Computed values

## InB2NSb2 in #156
LDA+SOC results
remark: doubtful: it includes the strain energy of another functional's geometry
heat of formation: 0.14 eV per atom